Simulation summary

gaseous AsH(NEtMe)2⁻ (doublet, anion of: bis(ethylmethylamino)arsine) was studied in ωB97X-D3(BJ) (remark: the ion is at best metastable), where its Hirshfeld charge of the arsenic atom equals -0.04 e, its Hirshfeld charge q of the H atom bonded only to the central As equals -0.06 e, its Hirshfeld charge on each ethylmethylamido ligand equals -0.45 e, its Hirshfeld spin population ρ_spin(As) equals 0.57, its Hirshfeld spin density on the terminal H of the central As atom equals 0.01 and its Hirshfeld spin population on each ethylmethylamido ligand equals 0.21. Within ωB97X-D3(BJ), gaseous AsCl2(NiPr2)⁺ (doublet, cation of: dichloro(diisopropylamino)arsine) (remark: the ion is at best metastable) is found to have a Hirshfeld charge of the arsenic atom of 0.45 e, a Hirshfeld atomic charge of each Cl of -0.03 e, a Hirshfeld fragment charge, NiPr₂ of 0.61 e, a Hirshfeld spin population ρ_spin(As) of 0.01, a Hirshfeld spin density on each chlorine atom of 0.02 and a Hirshfeld ligand spin population, NiPr2 of 0.95.